Calculated properties

CoRu3Ge2Si2 in Pm by MACE-MPA-0 (machine-learned potential) → volume per atom 14.0 Å³/atom